Cd3SnS3Te (R3m) / PET-OMAD-S (machine-learned potential) / formation energy from the elements: -0.45 eV atom⁻¹